Calculated properties

According to GGA-PBEsol, tetragonal Ca-La-Ir compound Ca<sub>3</sub>LaIr (P4/mmm) (wavelength: 633, thickness: 10) has a mean absorption cross section per unit volume of a small sphere in water at wavelengths from 400 to 700 nm of 31.3 μm² per μm³, a mean absorption cross section per unit volume of a small sphere in water at wavelengths from 700 to 1350 nm of 7.5 μm² per μm³ and an average interband ε<sub>2</sub> from 800 to 2500 nm of 31.7.

At the r2SCAN+rVV10 level, rhombohedral Ba<sub>2</sub>SnSbO<sub>6</sub> (R3m) shows a mean absorption cross section per unit volume of a small sphere in water at wavelengths from 400 to 700 nm of 13.3 μm² per μm³.

According to r²SCAN, cubic Sc<sub>4</sub>Si<sub>3</sub> (scandium silicide) (I-43d) has a mean absorption cross section per unit volume of a small sphere in water at wavelengths from 400 to 700 nm of 15.7 μm² per μm³.

At the r²SCAN level, monoclinic Sc<sub>17</sub>Ti<sub>18</sub>N<sub>36</sub> (scandium titanium nitride) (C2/m) shows a mean absorption cross section per unit volume of a small sphere in water at wavelengths from 400 to 700 nm of 13.2 μm² per μm³.

At the GGA-PBEsol level, cubic Rh-Pd-Be compound RhPdBe<sub>2</sub> (Fm-3m) (wavelength: 633, thickness: 10) shows a mean absorption cross section per unit volume of a small sphere in water at wavelengths from 400 to 700 nm of 16.3 μm² per μm³, a mean absorption cross section per unit volume of a small sphere in water at wavelengths from 700 to 1350 nm of 6.6 μm² per μm³ and an average interband ε<sub>2</sub> from 800 to 2500 nm of 14.3.

At the GGA-PBEsol level, cubic YSc<sub>6</sub>Se<sub>8</sub> (yttrium scandium selenide) (Fm-3m) (wavelength: 633, thickness: 10) shows a mean absorption cross section per unit volume of a small sphere in water at wavelengths from 400 to 700 nm of 12.5 μm² per μm³, a mean absorption cross section per unit volume of a small sphere in water at wavelengths from 700 to 1350 nm of 23.7 μm² per μm³ and an average interband ε<sub>2</sub> from 800 to 2500 nm of 5.0.